DFT results

## wurtzite gallium nitride (P63mc), manganese-vacancy pair (Mn_Ga–v_N), charge +1, spin 2, about Cs symmetry, nucleus: Ga with 4 N at 1.93 to 1.95 Å, 3.23 Å from the atom with the most spin, mean of 2 alike
DD-PBE0 on HSE06 geometries results
remark: the isotropic part lacks core polarization
A_iso(⁶⁹Ga): 16.7 MHz
b(⁶⁹Ga) (axial hf term, A∥ = a + 2b): 1.32 MHz

## β-gallium oxide (C2/m), magnesium-magnesium pair (Mg_Ga–Mg_Ga), charge 0, spin 1, on the Ga site with 4 O at a mean 1.84 Å and the Ga site with 6 O at a mean 2.00 Å, about C1 symmetry, nucleus: Ga with 4 O at 1.81 to 1.90 Å, 4.82 Å from the atom with the most spin
HSE06 results
remark: the isotropic part lacks core polarization
A_iso(⁶⁹Ga): -32.7 MHz
b(⁶⁹Ga) (axial hf term, A∥ = a + 2b): 0.43 MHz